HfN [Fm-3m], free-standing 0.45 nm thick (100) film, 2 atomic layers / RPBE on rescaled r2SCAN geometries (remark: not checked against measurements) / energy ΔE above the bulk crystalline phase (T = 0 K): 0.422 eV/atom / excess energy per unit nominal surface area at 0 K: 1.30 J m-2
bare tetragonal SrTiO3(001), SrO-ended, ordered monolayer of the thiol C12H26S (R-SH → RS* + H*, R = dodecyl, H* on a surface anion), 4.95 molecules per nm², 3 per cell / BEEF-vdW on rev-vdW-DF2 geometries (remark: not checked against measurements; protons moved, so the layer isn't quite the equation's product) / ΔE_rxn per molecule (vs uncoated surface + gas, negative if favourable): -1.70 eV
HfZrO4 [Pc], Al-Al pair (Al_Hf–Al_Hf), polar orthorhombic phase, Hf and Zr in alternate (001) planes, charge -1, spin 1/2, about C1 symmetry, nucleus: Hf with 7 O at 2.05 to 2.31 Å, 3.61 Å from the atom with the most spin / DD-PBE0 on HSE06 geometries (remark: this charge is never the stable one; the isotropic part lacks core polarization) / isotropic component of the ¹⁷⁷Hf hyperfine tensor: -7.05 MHz / axial part (A∥ − A_iso)/2 of the ¹⁷⁷Hf hyperfine tensor: 0.51 MHz
monoclinic HfO2 [P21/c], Ca on Hf's site next to Ta on Hf's site, in its lowest form at each charge / r2SCAN (remark: not checked against measurements) / lowest diagonal component of the elastic dipole tensor in its principal axes, for charge state -1 and a Fermi level at the valence band edge (positive if it swells the crystal): 2.3 eV / P_2 (principal elastic dipole components ordered P_1 ≤ P_2 ≤ P_3, positive = expansive), q = -1, E_F = E_VBM: 4.4 eV / largest elastic dipole eigenvalue at charge -1, Fermi energy at the valence-band maximum (positive if the lattice expands): 9.5 eV
gas-phase CH4 activation by RhH(PF3)3 through oxidative addition to yield RhH2(CH3)(PF3)3 / PBE0-D3(BJ)//ωB97X-D3(BJ) (remark: the same calculation in ωB97M-V missed its lab check on activation energies) / enthalpy of the singlet transition state relative to the separated reactants at 298 K: 80.9 kJ mol⁻¹
organosilicate glass (SiCOH) with CH2 as a quarter of its bridges (modelled as Si32C16O48H32), reaction Si-C + H2S → Si-SH + H-C of one molecule with one Si-C bond, mean over 3 typical bonds / rev-vdW-DF2 on r2SCAN+rVV10 geometries (remark: the same calculation in r2SCAN+rVV10 missed its lab check on reaction energies; the glass is a bond-switching model) / energy of reaction from the separated gas molecule and glass, negative when energetically favored: 0.64 eV
Zr in place of one W atom in the top plane of the W(110) surface / rev-vdW-DF2 / height of the zirconium atom over the uppermost atoms of the pristine surface: 0.35 Å / Zr displacement from the ideal lattice site: 0.35 Å / nearest Zr–W separation: 2.84 Å / partial charge on Zr from Bader analysis: 1.05 e / largest host-lattice atomic displacement u_max: 0.08 Å
TaAs [I41md], free-standing 0.59 nm thick (001) film, 4 atomic layers, unlike faces with the top one Ta-terminated, with 8.4 O atoms/nm² adsorbed in an ordered layer on the top face, 300 K, current along the less conductive in-plane <100> axis / PBEsol on rescaled r2SCAN geometries (remark: not checked against measurements) / ballistic conductance per unit width: 2.95 G₀/nm / ballistic conductance per unit cross-sectional area: 0.392 ×10¹⁵ S/m² / ballistic conductance per unit area normalised by its bulk value: 9.68 / electrical conductivity normalized to the bulk value for the same constant relaxation time: 8.27 / fraction of the adsorbate-free film's ballistic conductance along the same lattice direction: 0.603
the aqueous cleavage of the Si-O bond of Si(OH)3-OSi(CH3)3 (a cluster model of a silylated oxide or low-k film) by F⁻, 3 further explicit waters, etchant at 1 mol/L, associative path / LC-ωPBE-D3(BJ)/SMD//B3LYP-D4 (remark: this method missed its lab check) / ΔG_RC relative to isolated reactants (T = 25 °C): 17.5 kJ mol⁻¹ / ΔG_TS1 relative to the sum of the isolated reactants (Si–F bond making, T = 25 °C): 60.1 kJ mol⁻¹ / Gibbs free energy of the intermediate (adduct) relative to the separated reactants at 25 °C: 46.7 kJ mol⁻¹ / Gibbs energy at 25 °C of the second transition state, where the silicon–oxygen bond breaks, referenced to infinitely separated reactants: 86.4 kJ mol⁻¹ / free energy of the product complex with respect to the isolated reactants at 25 °C: 48.1 kJ mol⁻¹
decomposition of surface-bound Al(CH3)I2 to surface-bound Al(CH3)I and iodine adatom on Mo(110) / harmonic transition-state theory on r2SCAN+rVV10//rev-vdW-DF2 (remark: the same calculation in rev-vdW-DF2 missed its lab check on barriers; a bond is so stretched that an adsorbate may be little more than its pieces; a pose with a barely broken bond is lower) / log10 of the forward rate coefficient in s⁻¹ at 200 °C: 10.2 / log10 of the forward rate coefficient in s⁻¹ at 300 °C: 10.6 / log10 of the forward rate coefficient in s⁻¹ at 400 °C: 10.8
a shorted capacitor of polar (Pca21) HfO2 (001) between NiSi2(110) electrodes, 8 cation planes thick, fluorite-type NiSi2 strained to fit the film, abrupt single-domain model, polarization counted from cubic fluorite, polarized from bottom to top, with one O moved from the film's outermost layer into the electrode at the bottom interface, one per 79 Å², neutral cell, planes counted from the interface that the polarization points away from / r2SCAN+rVV10 (remark: not checked against measurements) / out-of-plane polar offset Δz(cation–anion) at cation plane 2: 0.33 Å / out-of-plane polar offset Δz(cation–anion) at cation plane 3: 0.34 Å / out-of-plane polar offset Δz(cation–anion) at cation plane 4: 0.35 Å / out-of-plane polar offset Δz(cation–anion) at cation plane 5: 0.36 Å / out-of-plane polar offset Δz(cation–anion) at cation plane 6: 0.36 Å / out-of-plane polar offset Δz(cation–anion) at cation plane 7: 0.37 Å
β-Si3N4(0001) with 6.0 NH2 and 6.0 NH per nm², reaction N-Ta(NH2)2(NMe2)2* + NH3 → N-Ta(NH2)3(NMe2)* + HNMe2 (co-reactant's ligand exchange; following N-H* + Ta(NMe2)5 → N-Ta(NMe2)4* + HNMe2 and then N-Ta(NMe2)4* + NH3 → N-Ta(NH2)(NMe2)3* + HNMe2 and then N-Ta(NH2)(NMe2)3* + NH3 → N-Ta(NH2)2(NMe2)2* + HNMe2; the grafted Ta is bonded to one NH of the surface), 1.50 nm² cell / transition-state theory on rev-vdW-DF2//r2SCAN+rVV10 (remark: r2SCAN+rVV10 missed its lab check on barriers) / log10 of the pseudo-first-order rate constant (s⁻¹) for reaction of a free site with the gas at 1 Torr and 100 °C: -3.5 / log10 of the pseudo-first-order rate constant (s⁻¹) for reaction of a free site with the gas at 1 Torr and 200 °C: -2.4 / log10 of the pseudo-first-order rate constant (s⁻¹) for reaction of a free site with the gas at 1 Torr and 300 °C: -1.6 / log10 of the pseudo-first-order rate constant (s⁻¹) for reaction of a free site with the gas at 1 Torr and 400 °C: -1.0 / log10 of the first-order rate constant in s⁻¹ for barrier crossing from the adsorbed state at 100 °C: 1.5 / log10 of the first-order rate constant in s⁻¹ for barrier crossing from the adsorbed state at 200 °C: 3.6
amorphous multicomponent oxide with In, Ga and Zn cations in a mole ratio of 1:1:4, Zn atom (bonded to 4 O; 3.40 Å from the defect) at interstitial H (charge -1; as a hydroxyl; nearest metals Ga at 2.5 Å, Zn at 2.6 Å, Zn at 2.6 Å, Zn at 2.9 Å and Ga at 2.9 Å) / r2SCAN (remark: not checked against measurements; a learned potential made the glass; it may ionize in a larger cell; metals trap two of the electrons, and in HSE06 such forms are almost never as stable as charge +1; without the cell's charged background, about 0.2 eV higher per unit of positive charge; with the core hole its sign may differ) / initial-state chemical shift of the Zn 1s binding energy from its mean in the defect-free film: -0.08 eV / defect-induced initial-state shift in the Zn 1s binding energy of the same atom: -0.04 eV
alpha-quartz SiO2, Zr-Hf pair (Zr_Si–Hf_Si), in its lowest form at each charge / HSE06 (remark: the pair may not be bound; not checked against measurements) / change in defect formation energy at -1.5% volumetric strain under hydrostatic deformation, charge state 0: 132 meV / change in defect formation energy at +1.5% volumetric strain under hydrostatic deformation, charge state 0: -124 meV / ΔE_form (-2% biaxial strain, (001) plane, q = 0): 348 meV / ΔE_form (+2% biaxial strain, (001) plane, q = 0): -321 meV / E_form(ε = -1%) − E_form(ε = 0), uniaxial σ ∥ [100], q = 0, lowest-energy orientation: 53 meV / E_form(ε = +1%) − E_form(ε = 0), uniaxial σ ∥ [100], q = 0, lowest-energy orientation: -122 meV
gas-phase dissociation MnCp(C2Me2)(CO) → MnCp(C2Me2) + CO, C2Me2: 2-butyne / r2SCAN-D4//ωB97X-D3(BJ) (remark: not checked against measurements; a ground state's spin is unsure) / bond dissociation energy (BDE) at 0 K: 1.02 eV
relaxed Si0.25Ge0.75(001) capped with SiO2, O atom (bonded to 2 Si at 1.61 to 1.65 Å with an angle of 135°; 3.4 Å from the defect's centre; 1.4 Å into the amorphous SiO2 from the interface) at a Ge dangling bond (backed by two Si and one Ge) (charge -1; 0.7 Å into the Si0.25Ge0.75 from the interface) in a stack / HSE06 ΔSCF (remark: atoms' shifts narrowly missed their lab check; one small model of the interface; the alloy is an ordered stand-in) / XPS binding-energy shift of O 1s from the same atom's defect-free value: -0.74 eV
the reaction Ir(cyclo[CCH2CH2CHCHCH2CH2CH])(MeCp)* → Ir(MeCp)* + cyclo[CCH2CH2CHCHCH2CH2CH]* on Ir(111) / harmonic transition-state theory on rev-vdW-DF2 (remark: this method missed its lab check on barriers; an adsorbate's ring lies on the surface, and has nearly left its metal; only an estimate, as no saddle converged) / log10 of the forward rate coefficient in s⁻¹ at 200 °C: -4.5 / log10 of the forward rate coefficient in s⁻¹ at 300 °C: -1.2 / log10 of the forward rate coefficient in s⁻¹ at 400 °C: 1.1
amorphous In-Ga oxide (In:Ga = 1:2), O atom (bonded to 3 Ga at 1.85 to 1.92 Å), defect-free, quenched sample 4 / HSE06 on r2SCAN geometries (remark: such values missed their lab check; a learned potential made the glass) / C_Q(¹⁷O): 6.69 MHz
a-Ga-Zn-O (cation ratio Ga:Zn = 2:1), O atom (neighbours Ga at 1.79 Å (which has 4 O), Ga at 1.88 Å (4 O), Zn at 1.94 Å (4 O)), defect-free, quenched sample 8 / r2SCAN ΔSCF (remark: not checked against measurements; a learned potential made the glass) / O 1s BE shift vs. mean O BE of the defect-free film: -0.04 eV
substitutionally doped 2H-MoS2 (P63/mmc, O on S, site fraction 6.25%, N_O = 2.3×10²¹ cm⁻³), bulk layered crystal, periodic array of neutral dopants, at the undoped r2SCAN+rVV10 lattice, no spin-orbit coupling / HSE06 on r2SCAN+rVV10 geometries (remark: not checked against measurements; other states lie between the host-like edges) / theoretical lowest unoccupied minus highest occupied band energy in the doped supercell over the k-point set: 1.116 eV
GaP, substitutional Hf impurity at the Ga site (Hf_Ga), charge 0, spin 1/2, about D2 symmetry, nucleus: Ga with 4 P at 2.35 to 2.37 Å, 3.92 Å from the atom with the most spin, mean of 4 alike / DD-PBE0 on HSE06 geometries (remark: the isotropic part lacks core polarization) / isotropic hyperfine parameter a(⁶⁹Ga): 232 MHz / b(⁶⁹Ga) (axial hf term, A∥ = a + 2b): 4.32 MHz
a-Ga-Zn-O (cation ratio Ga:Zn = 1:2), Zn atom (bonded to 4 O; 2.47 Å from the defect) at interstitial H (charge +1; as a hydroxyl; nearest metals Zn at 2.4 Å, Zn at 2.5 Å, Zn at 2.6 Å, Zn at 3.2 Å and Zn at 3.2 Å) / r2SCAN (remark: not checked against measurements; a learned potential made the glass; without the cell's charged background, about 0.2 eV higher per unit of positive charge; with the core hole its sign may differ) / initial-state chemical shift of the Zn 1s binding energy from its mean in the defect-free film: 0.17 eV / defect-induced initial-state shift in the Zn 1s binding energy of the same atom: 0.15 eV
CuBr(110), reaction Cu* + Br* + 2 PMe3(g) → Cu vacancy + CuBr(PMe3)2(g) at a top Cu atom (originally bonded to 3 Br), 1.78 nm² cell / ωB97M-V//r2SCAN+rVV10 (remark: not checked against measurements; the whole slab distorted, so it may not be the real surface) / net reaction energy per atom removed: -0.14 eV
AlN, vacancy-Ga pair (v_Al–Ga_Al), charge 0, spin 3/2, about Cs symmetry, nucleus: Al with 4 N at 1.87 to 1.89 Å, 1.88 Å from the atom with the most spin, mean of 2 alike / HSE06 (remark: the isotropic part lacks core polarization) / ²⁷Al Fermi contact coupling A_iso: -7.39 MHz / ²⁷Al anisotropic hyperfine constant b (A∥ = a + 2b): 0.45 MHz
Mo2C [Pbcn], Zr migration by the vacancy mechanism, on Mo's site, paired with a vacancy of Mo, axes a < c < b, rich limits set by the pure elements or spontaneous vacancies, ignoring other compounds / optB86b-vdW on r2SCAN geometries (remark: the same calculation in r2SCAN missed its lab check; diffusion in real samples may be far faster) / activation energy of diffusion with equilibrium vacancies, Mo-rich: 5.31 eV / activation energy of diffusion with equilibrium vacancies, C-rich: 5.03 eV
hydroxylated hexagonal La2O3(0001) (10.0 OH/nm²), N atom (in C6H18N3Ta; bonded to 2 C and Ta; N-C 1.44 to 1.45 Å, N-Ta 2.04 Å) of the adsorbed product of the step O-H* + O-Ta(NMe2)4* → (O)2Ta(NMe2)3* + HNMe2 (earlier: Ta(NMe2)5 binds at O-H and loses NMe2 as HNMe2), coverage 0.83 per nm² / r2SCAN ΔSCF on r2SCAN+rVV10 geometries (remark: its lab check passed, but had no case like this; one of several forms of this termination; the surface is metastable, as it has a lower form; the product may have lower forms; a little less sure, as it converged slowly) / N 1s binding energy (referenced to the vacuum level of the adsorbate-free surface, calibrated to one measured line): 401.22 eV
interfacial S-vacancy–NH complex at the a-Al2O3/1L-MoS2 interface, 1.5 Å into the monolayer MoS2 from interface 1 / HSE06+D3(BJ) (remark: one site in one model; the passivant doesn't stay bonded at the defect; not checked against measurements) / NH-radical binding energy (bound if >0), q = +1 before and after binding: 6.67 eV / binding energy (positive if bound) relative to a free NH radical (Fermi level at the VBM of monolayer MoS2): 6.82 eV
amorphous Ga-Zn oxide (Ga:Zn = 1:1), O atom (bonded to 1 Ga and 2 Zn; to 2 Ga and 2 Zn without the defect; 3.09 Å from the defect) at interstitial H (charge -1; as a hydroxyl; nearest metals Zn at 2.4 Å, Zn at 2.4 Å, Zn at 2.5 Å, Zn at 2.6 Å and Ga at 2.7 Å) / r2SCAN (remark: not checked against measurements; a learned potential made the glass; metals trap two of the electrons; includes a lasting rearrangement of the glass; without the cell's charged background, about 0.2 eV higher per unit of positive charge; with the core hole its sign may differ) / initial-state chemical shift of the O 1s binding energy from its mean in the defect-free film: -0.71 eV / defect-induced initial-state shift in the O 1s binding energy of the same atom: -1.14 eV
Ru(0001) slab with an ordered (2×2) overlayer of O adatoms in threefold hcp positions (¼ monolayer), surface Ru atom (bonded to 9 Ru, and to F of the adsorbate; 1.2 Å below the adsorbate-free surface's top heavy atom; one of 2 alike) beside intact adsorbed SF4, coverage 0.99 per nm² / r2SCAN on r2SCAN+rVV10 geometries (remark: at best metastable, as a reacted form is lower; a bond of the surface opens) / ground-state partial charge on Ru from Bader analysis: 0.14 e / final-state Bader charge of Ru, including the core-hole charge: -0.15 e / range of initial-state Ru 3d5/2 core-level shifts among like atoms (max − min): 0.29 eV
initially bare WO3(001) (monoclinic phase), 3.7 O/nm² exchanged, 2 Cl in for every O out, reaction O(surface) + 2 HCl(g) → 2 Cl(surface) + H2O(g), 1.08 nm² cell / rev-vdW-DF2//r2SCAN+rVV10 (remark: not checked against measurements) / integral reaction energy at this coverage, averaged from zero coverage: -0.60 eV / interval-averaged reaction energy (coverage from 2.8/nm² to the current coverage): -0.90 eV
F on O's site in amorphous In-Ga-Zn oxide (In:Ga:Zn = 1:1:2), at an O site originally bonded to Zn at 1.97 Å, In at 2.12 Å, In at 2.17 Å, In at 2.30 Å / HSE06 (remark: a learned potential made the glass; not checked against measurements; one site in one model; one of its charges may have a lower form; includes a lasting rearrangement of the glass) / charge-state transition level (+1/−1) under the CBM: -0.15 eV
otherwise clean InAs(110) surface, reaction PH3(g) + Cl* → PH2* + HCl(g) (exchange with a surface group; the molecule's H atom bonds to the surface group's Cl atom, and the rest of the molecule stays on the surface) at a surface In atom, a neighbouring As bears H, 1.57 nm² cell / rev-vdW-DF2//r2SCAN+rVV10 (remark: not checked against measurements; no saddle was found; the barrier may be largely the molecule's release from another site) / surface reaction barrier from the adsorbed reactant, E_act: 1.68 eV